Computed values

| Crystal | Symmetry | System | Theory | Remark | Nearest-neighbour distance d_NN of Cr (neighbour: O), charge +5 [angstrom] | Nearest-neighbour distance d_NN of Cr (neighbour: O), charge +4 [angstrom] | Nearest-neighbour distance d_NN of Cr (neighbour: O), charge +3 [angstrom] |
|---|---|---|---|---|---|---|---|
| ferroelectric LiNbO3 | R3c | interstitial Cr | DD-RSH-CAM | the guest may have taken a host atom's site; this charge state isn't settled | 1.77 | 1.81 | 1.98 |